SnSiO4 [R-3m] (at 2 GPa) was studied in r2SCAN+rVV10, where its calculated E_gap equals 3.66 eV.
AuCrO2 [R-3m] was studied in PBEsol (remark: not the ground state), where its magnetic moment equals 0.75 μB/atom.
GaInN2 [R-3m] was studied in PBE (remark: doubtful), where its hole effective mass (harmonic mean over directions) equals 0.609 m_0.
Within PBE, KO3Br [R3m] is found to have a calculated lowest direct band-gap energy E_dir of 3.872 eV.
Within rSCAN, La2MnFeO6 [R-3] (+2% uniaxial strain along [0001]) (remark: not the ground state) is found to have a magnetic moment of 0.10 μB/atom.
NbMoS4 [P-6m2] (ε_biax = +4.5% in the (0001) plane, all other strains zero) was studied in GFN1-xTB (tight binding), where its DOS near E_F (about ±0.2 eV) equals 0.799 states/eV per atom, its strain energy per atom equals 34.49 meV atom⁻¹ and its average in-plane normal stress (+ tensile, − compressive) equals 6.523 GPa.
Within PBEsol, SiC7 [P-43m] (+2% isotropic strain within the (001) plane) (remark: without LO-TO splitting) is found to have a highest-frequency Γ mode without LO–TO splitting of 1192 cm-1.
RuWO5 [I4mm] (under 3 GPa) was studied in PBEsol, where its DOS near E_F (about ±0.2 eV) equals 0.589 states/eV per atom, its degree of spin polarisation around E_F equals -10.08 % and its largest local spin magnetic moment μ_spin equals 0.324 μ_B.
Within PBEsol, Cr3TaCN3 [P3m1] (uniaxially strained by -0.8% along [0001]) is found to have a lowest optical phonon frequency at Γ (imaginary shown as negative) of 150.3 cm-1.
Within rev-vdW-DF2, Ge2Ga2O5 [P-3m1] is found to have a unit-cell edge length a of 3.104 angstrom, a unit-cell edge length c of 12.83 angstrom, a crystal density of 5.660 g/cm3 and an average nearest-neighbor distance of 2.133 angstrom.
Within PBE+U, Eu4PtGa12 [Im-3m] is found to have a heat of formation of -0.45 eV per atom.
BaSrMgReO6 [F-43m] (-0.75% uniaxial strain along [001]) was studied in PW91, where its calculated E_gap equals 0.00 eV.
α-SnO [P4/nmm] (+1.6% isotropic strain within the (100) plane) was studied in LDA (remark: without LO-TO splitting), where its highest-frequency Γ mode without LO–TO splitting equals 470 cm-1.
Within r2SCAN, AuBiS2 [P3m1] (remark: doubtful: it includes the strain energy of another functional's geometry) is found to have a heat of formation of 0.02 eV per atom.
AgAuO [Cmme] was studied in r2SCAN, where its electron effective mass equals 0.49 m_0.
ordered Ca0.5Sr0.5TiO3 [P4/mmm] was studied in PET-OMAD-S (machine-learned potential), where its average volume per atom equals 11.5 Å^3/atom.